{"compound": "a Ge dangling bond (backed by three O) near the interface of nitrided GeO2 on Ge(001)", "system": "5.1 Å into the amorphous GeO2 from interface 1, total charge 0, reaction: Ge• + HCl → Ge-Cl + H", "method": "r2SCAN+rVV10", "remark": "one path at one site in one model; not checked against measurements", "ΔE(∞), reactants and products each at infinite separation [eV]": 0.55}